Q: What does DFT-PBEsol give for MgZn6S6Se (No. 160) (at 0.5 GPa)?
A: The computed lowest direct bandgap is 1.586 eV.

Q: What does HISS give for Na2I3BrF2 (No. 107)?
A: The electron band mass is 1.05 m0.